Computed values

Crystal; System; Theory; Remark; Result
a-SiO₂ with a low mass density; one Xe atom, at one supercell's bottleneck, ringed by 9 Si and 9 O atoms and centred 2.56 Å from the nearest atom of the empty host, with a closest Xe–O contact of 2.98 Å; r²SCAN on r²SCAN+rVV10 geometries; "not checked against measurements; the glass is a bond-switching model"; "overall permeation barrier along the optimal minimum-energy path (MEP) through the glass, referenced to the isolated gas species 0.74 eV; percolation barrier for diffusion through the glass, measured from the deepest site 0.84 eV"
amorphous InGaZnO4; "H atom (neighbours Zn at 1.60 Å (which has 3 O), In at 1.90 Å (5 O); nearest O at 2.59 and 2.61 Å) at an O vacancy holding two H (charge 0; as two H on metals; the missing O was bonded to 3 In and 1 Zn; nearest metals Zn at 1.9 Å, In at 2.2 Å, In at 2.2 Å, In at 2.3 Å and Zn at 3.0 Å)"; r2SCAN meta-GGA; "such values missed their lab check, which had only other elements; a learned potential made the glass"; "C_Q(²H) 0.073 MHz; ηQ 0.30"
amorphous WO₃ slab with a surface OH density of 4.1 per nm², modeling the native oxide on tungsten; HfI4 adsorbed, 1.46 nm² supercell; optB88-vdW//r²SCAN+rVV10; "not checked against measurements; one patch of a glass that a learned potential made"; molecular adsorption energy (negative if bound) -1.35 eV
reaction Ru(C6H6)(chd)(g) + Al(CH3)3(g) + 3/14 H2(g) → RuAl(s) + chd(g) + 8/7 C6H6(g) + 15/7 CH4(g); chd: 1,3-cyclohexadiene; RPBE//rev-vdW-DF2; this method missed its lab check, putting depositions too far uphill; "ΔEel for the reaction -3.44 eV; free energy of reaction, ΔGr, at 200 °C and a partial pressure of 1 bar for each gas -4.45 eV; free energy of reaction, ΔGr, at 300 °C and a partial pressure of 1 bar for each gas -4.66 eV; free energy of reaction, ΔGr, at 400 °C and a partial pressure of 1 bar for each gas -4.87 eV"
first intermediate in the aqueous cleavage of the Si-F bond of Si(OH)3-F by water (helped by F⁻); "3 further explicit waters, etchant at 1 mol/L, associative path; at this point: adduct"; B3LYP-D4/C-PCM; -; Si–F distance to the leaving group 1.722 angstrom
amorphous MoO3 with 4.1 OH per nm² (a model of molybdenum's native oxide); reaction O-H* + RuO4 → O* and (RuO4·H)*, 1.46 nm² cell, gas at 10 Pa; transition-state theory on rev-vdW-DF2//r²SCAN+rVV10; "this method missed its lab check on sticking probabilities; a lower path may exist; one patch of a glass that a learned potential made; the product can fall back, so it assumes a further step that takes 1 s; with estimated vibrations"; "common logarithm of the net per-site reaction rate in s⁻¹ at 150 °C, competition from other reactions ignored -20.9; common logarithm of the net per-site reaction rate in s⁻¹ at 250 °C, competition from other reactions ignored -19.2; common logarithm of the net per-site reaction rate in s⁻¹ at 350 °C, competition from other reactions ignored -17.9; common logarithm of the net per-site reaction rate in s⁻¹ at 450 °C, competition from other reactions ignored -17.0"
amorphous indium gallium zinc oxide with an atomic ratio of In:Ga:Zn = 5:1:3; hydroxyl's O at an O vacancy holding two H (charge +2); r²SCAN ΔSCF; "a learned potential made the glass; some sites include a lasting rearrangement of the glass"; intersite spread in the chemical shift of the O 1s photoelectron binding energy (1σ, 4 sites) 0.32 eV
isolated system of one neutral chromium atom and one neutral tellurium atom; lowest electronic state found, unrestricted calculation; scalar-relativistic LDA; unlike r2SCAN's; "Nα − Nβ at R = 0.3 Å 2; Nα − Nβ at R = 1.1 Å 2; Nα − Nβ at R = 1.2 Å 0.00; Nα − Nβ at R = 1.3 Å 4; Nα − Nβ at R = 1.4 Å 4; Nα − Nβ at R = 1.5 Å 2"
wurtzite AlN with Y on 16.7% of the cation sites, with the dopants filling adjacent basal planes in turn; stress-free, Al40Y8N48 cell, uniform polarization reversal through the layered hexagonal structure; HSE06 on r²SCAN+rVV10 geometries; -; calculated band gap (at the transition state) 3.64 eV
4H-SiC; interstitial nitrogen (Nᵢ), spin-polarized, total moment 1 μB at charge state 0 and 0 μB at charge state -1, not the lowest-energy structure but a metastable one at charge state 0; r²SCAN + one-dimensional multiphonon theory with HSE06 coupling; "other routes probably dominate; depends on where the coupling is taken; such values missed their lab check badly, and real capture can be far faster"; direct multiphonon hole capture cross-section at room temperature, charge state -1 3.6e-16 cm²
hexagonal GaN; gallium-site lead (Pb_Ga), spin magnetic moments of 0 and 1 μB in charge states +1 and 0, respectively; r2SCAN meta-GGA; such energies were too low in their lab check; "vertical defect-to-conduction-band transition energy, initial charge 0 0.96 eV; vertical emission energy for radiative hole capture at charge state 0 1.40 eV"
β-Si₃N₄; nitrogen-site sulfur (S_N), N site in a shell of 3 Si, mean radius 1.73 Å, charge states +1 and 0 with net moments of 0 μB and 1 μB respectively; DD-r²SCAN; "one charge is never the lowest (negative U); such values missed their lab check"; "Eem for electron capture at q = +1 (vertical, if radiative) 0.29 eV; vertical defect-to-conduction-band transition energy, initial charge 0 5.04 eV; vertical emission energy for radiative hole capture at charge state 0 1.91 eV; vertical valence-band-to-defect transition energy, initial charge +1 6.66 eV"